Simulation summary

DFT-HSE06 run on Sc7In [Fm-3m], In_{Sc}⁰ center (next to 2 In and 10 Sc), 32-atom supercell, Sc-rich conditions (remark: doubtful: it includes the strain energy of another functional's geometry) finished: defect formation enthalpy ΔHf = 0.3 eV